DFT results

O vacancy near the amorphous SiO2/amorphous InGaZnO4 interface, 2-coordinated site (all Si) in amorphous SiO2, 1.5 Å away from interface 2 by HSE06 (remark: one site in one model; one charge is only metastable; includes a wider rearrangement of the stack; not converged with the cell's size; this method missed its lab check) -> thermodynamic transition level ε(+2/+1) relative to the valence band maximum of amorphous InGaZnO4 4.86 eV, energy from the +2/+1 transition level up to the amorphous InGaZnO4 CBM -2.24 eV, thermodynamic transition level ε(+2/+1) relative to the valence band maximum of amorphous SiO2 5.92 eV, energy from the +2/+1 transition level up to the amorphous SiO2 CBM 1.55 eV
an O vacancy near the interface of amorphous Al2O3 on amorphous InGaZnO4, 0.7 Å into the amorphous InGaZnO4 from interface 2 by TASK (remark: one site in one model; a metastable level in HSE06; the same calculation in HSE06 missed its lab check) -> thermodynamic transition level ε(+1/0) relative to the valence band maximum of amorphous InGaZnO4 1.06 eV
V_O with added S near the a-HfO2/a-InGaZnO4 interface, 0.8 Å deep in a-InGaZnO4, measured from interface 1 by HISS (remark: one site in one model; one charge is only metastable; the glass itself may hold the carrier; includes a wider rearrangement of the stack; the same calculation in HSE06 missed its lab check) -> thermodynamic transition level ε(+2/+1) relative to the valence band maximum of amorphous InGaZnO4 4.04 eV